DFT results

With r²SCAN+rVV10, we obtain for a gain peak (mostly the C-H stretch of CH3 bonded to Si) in the infrared difference spectrum (after less before, reacting groups only, field normal to the surface, 20 cm-1 line width) of the step SiMe3Cl → SiMe3* + Cl* on bare monoclinic HfO2(-111) (1.3 nm² cell) (remark: not checked against measurements; the product may have lower forms) an IR band strength gained per cell, quoted for a single line with the same peak height of 5.3 km/mol.